1. AlCSc$_{2}$Sn (space group P4/mmm): r²SCAN real dielectric function ε$_{1}$(633 nm) 2.9, ε$_{2}$ at 633 nm 21
2. BaGaLa (space group P4/nmm): r²SCAN real dielectric function ε$_{1}$(633 nm) 0.63, ε$_{2}$ at 633 nm 16
3. AlMnOs$_{2}$ (space group Fm-3m): r²SCAN real dielectric function ε$_{1}$(633 nm) 16, ε$_{2}$ at 633 nm 31
4. Al$_{2}$MgSc (space group Cmcm): r²SCAN real dielectric function ε$_{1}$(633 nm) 0.60, ε$_{2}$ at 633 nm 26
5. Ga$_{4}$La$_{3}$Ru$_{4}$ (space group I-43m): r²SCAN real dielectric function ε$_{1}$(633 nm) 3.0, ε$_{2}$ at 633 nm 14
6. CuHfZr (space group Cmcm): r²SCAN real dielectric function ε$_{1}$(633 nm) 0.19, ε$_{2}$ at 633 nm 21
7. IrGa2Sn (space group Cmcm): r²SCAN real dielectric function ε$_{1}$(633 nm) 2.1, ε$_{2}$ at 633 nm 26
8. Fe3Rh2Pd (space group P4/mmm): r²SCAN real dielectric function ε$_{1}$(633 nm) 1.5, ε$_{2}$ at 633 nm 24
9. Au$_{8}$Cu$_{2}$Sn (space group C2/m): r²SCAN real dielectric function ε$_{1}$(633 nm) -13, ε$_{2}$ at 633 nm 9.8
10. Hf2Mo3Si4 (space group P21/c): r²SCAN real dielectric function ε$_{1}$(633 nm) 0.24, ε$_{2}$ at 633 nm 21
11. GaMg$_{3}$Y$_{3}$Zn$_{2}$ (space group P-62m): r²SCAN real dielectric function ε$_{1}$(633 nm) -7.0, ε$_{2}$ at 633 nm 22
12. BiZr$_{3}$ (space group P2$_{1}$/m): r²SCAN real dielectric function ε$_{1}$(633 nm) 4.0, ε$_{2}$ at 633 nm 19
13. PaCuSi (space group P63/mmc): r²SCAN real dielectric function ε$_{1}$(633 nm) 1.8, ε$_{2}$ at 633 nm 23
14. IrMg$_{3}$Pd$_{2}$ (space group Cmmm): r²SCAN real dielectric function ε$_{1}$(633 nm) -9.2, ε$_{2}$ at 633 nm 17
15. Sc2SnP (space group Cmcm): r²SCAN real dielectric function ε$_{1}$(633 nm) 11, ε$_{2}$ at 633 nm 15
16. BaMgRhSi (space group P4/nmm): r²SCAN real dielectric function ε$_{1}$(633 nm) -3.1, ε$_{2}$ at 633 nm 8.2